We ran RPBE on a Si dangling bond (backed by one Ge, one O and one Si) near the interface of HfO2/SiO2 on Si0.75Ge0.25(001) strained to Si (0.6 Å into the Si0.75Ge0.25 from interface 1, the upper (001) face of Si0.75Ge0.25 against SiO2, total charge 0, reaction: Si-H → bare Si + H in a nearby bond) (remark: one path at one site in one model; the same calculation in HSE06 missed its lab check) and found that its forward barrier is 2.94 eV, its reverse barrier is 0.77 eV and its reaction energy (final less initial state) is 2.18 eV.
We ran r²SCAN-D4//ωB97X-D3(BJ) on the silyl-transfer reaction ScCl₃ + SiHCl₃ → Sc(SiCl₃)Cl₂ + HCl in the gas phase (remark: not checked against measurements) and found that its reaction enthalpy at 298 K is 148.9 kJ/mol.